First-principles data

With HSE06 on r2SCAN geometries, we obtain for an O atom (neighbours Ga at 1.83 Å (which has 3 O), Zn at 1.91 Å (5 O), Zn at 1.97 Å (4 O); 3.34 Å from the defect) at an O vacancy (charge +1; the missing O was bonded to 3 Ga; nearest metals Ga at 1.8 Å, Ga at 1.9 Å, Ga at 2.5 Å, Zn at 3.1 Å and Ga at 3.4 Å) in amorphous gallium zinc oxide with an atomic Ga:Zn ratio of 5:1 (remark: a learned potential made the glass; this form is never the stable one in HSE06) a N_s↑ − N_s↓ in the atom's PAW sphere of 0.005 electrons and a l = 1 projected spin population in the atom's PAW augmentation sphere of 0.054 electrons.
With ωB97M-V/SMD//B3LYP-D4 with no outer waters, we obtain for the aqueous conversion of [Ta(C2H4NO2)(OH)4] (distorted octahedral, singlet, ligand bound by 1 O on N and 1 carbonyl O, protonated at amide N) to [Ta(C2H4NO2)(OH)4(H2O)] (pentagonal bipyramidal, singlet, ligand bound by 1 O on N and 1 carbonyl O, protonated at amide N) (balanced by liquid water; ligand, in any protonation state: acetohydroxamate) (remark: not checked against measurements) a standard Gibbs energy change (ΔG°, 25 °C) of 22.4 kJ mol⁻¹.
Calculations on 3-hexyne adsorbed on Si(100)-(2×1), with one Cl on each dimer atom (coverage 0.85 per nm², reacted: C6H10Cl (with Cl from the surface, on Si)) with r2SCAN+rVV10 (remark: not checked against measurements; other products may be lower) yield an adsorption energy of the reacted state relative to the gas-phase molecule (negative if exothermic) of -0.51 eV.
With r2SCAN+rVV10, we obtain for Co substituting for Si at the coincidence interface of B20 CoSi(001) with two sheets of graphene (one antisite atom per 0.77 nm², matched at 4:15 surface cells, rotated by 15°, graphene strained by 0.8% and -3%) (remark: the same calculation in r2SCAN missed its lab check; an idealized interface, with no sites tried inside the graphene; the host has moments that may be an artifact; the interface was relaxed in a higher electronic state) a Rice–Wang ΔW per antisite atom segregated to the CoSi fracture surface (negative if embrittling) of 0.09 eV and a change in W_sep per unit area, antisite on the CoSi side after fracture of 0.02 J m⁻².
Calculations on the gas-phase ion-pair formation e⁻ + Mo(iPrCp)2H → Mo(iPrCp)2⁺ + H⁻ + e⁻ with r2SCAN-D4//ωB97X-D3(BJ) (remark: not checked against measurements) yield a thermodynamic threshold (T = 0 K) of 7.56 eV.
Calculations on S_Mo at the (112)[1-10] symmetric tilt grain boundary in C11b MoSi₂ (one solute atom per 0.82 nm²) with r²SCAN (remark: not checked against measurements; the solute relaxes over 1 Å off that site) yield a segregation energy at the most stable site, relative to a substitutional site in bulk MoSi₂ (negative = favorable segregation) of -2.14 eV.
Calculations on SiIN(CH₃)₂(ads) on TaSi₂(10-12) with Si termination with RPBE//rev-vdW-DF2 (remark: the same calculation in rev-vdW-DF2 missed its lab check) yield a formation energy relative to CH₄(g), NH₃(g), SiH₄(g), HI(g) and H₂(g) of 0.99 eV.
With GGA-PBEsol, we obtain for the (3 -1 1) surface of NiAl [Pm-3m] (unreconstructed, vicinal to Al-ended (100), third lowest-energy edge termination in PBEsol at midway chemical potentials, whose least coordinated atom is Al with 4 neighbours, with 1 more Al atom per period than the crystal and its terraces would have) (remark: not checked against measurements) a surface energy γ (chemical potentials midway between the pure elements' limits) of 2.8 J m⁻².
With r2SCAN+rVV10, we obtain for one H2O molecule in amorphous TiO2 (at one cell's lowest site, centred 2.18 Å from the nearest atom of the undisturbed glass, closest contact H to O 1.60 Å, at rest) (remark: a learned potential made the glass; for the intact gas, which may also react with the glass) a net AIM charge on the molecule of 0.02 e, a maximum intramolecular bond length d_max of 0.994 Å, a displacement of the most displaced atom of the amorphous host of 0.40 Å and a glass deformation energy E_def of 0.75 eV.
Calculations on tetragonal (P42/nmc) Hf0.5Zr0.5O2 with Al on 6.25% of the cation sites, Ga on 6.25% of the cation sites and compensating vacancies on 3.12% of the O sites (stress-free, one quasi-random Hf14Zr14Al2Ga2O62 cell) with r²SCAN (remark: the same calculation in r2SCAN+rVV10 missed its lab check; the tetragonal cell is distorted, and is tetragonal only on average) yield a mean static dielectric constant at fixed strain of 29.4, a lowest principal clamped static permittivity ε^S of 18.8, a middle eigenvalue of the static dielectric tensor at fixed strain of 28.6 and a largest principal static dielectric constant at fixed strain of 40.7.
With r2SCAN with semicore states, we obtain for InGaZnO₄ in the amorphous state (defect-free) (remark: such values missed their lab check; a learned potential made the glass) a ¹⁷O NMR quadrupolar coupling C_Q (mean absolute value, averaged over 8 melt-quench models) of 3.62 MHz, a mean absolute ¹⁷O quadrupolar coupling constant C_Q (minimum of 8 quenched samples) of 3.27 MHz, a mean ¹⁷O QCC magnitude (C_Q, highest of 8 quenched configurations) of 3.86 MHz, a scatter (1σ) of the mean size of the quadrupole coupling C_Q of ¹⁷O (over 8 quenched samples) of 0.18 MHz, a mean size of the quadrupole coupling C_Q of ⁶⁷Zn (mean over 8 quenched samples) of 22.9 MHz and a mean size of the quadrupole coupling C_Q of ⁶⁷Zn (lowest of 8 quenched samples) of 20.2 MHz.
With r2SCAN + SOC, we obtain for Nb3Bi [Pm-3n] (r2SCAN structure) a ρ₀λ product (constant mean free path approximation) of 38.2 ×10⁻¹⁶ Ω m².